At the HSE06 level, F occupying the oxygen site in a-In$_2$O$_3$ (remark: a learned potential made the glass; not checked against measurements; the sites that gave a value needn't be typical; some of the neutral vacancies are shallow in r2SCAN, and may ionise in a larger cell) shows a standard deviation over sites of the Fermi level, counted upwards from the conduction band minimum, at which the ion takes two electrons and parts into a neutral O vacancy and a distant ion (charge +1) of 0.23 eV.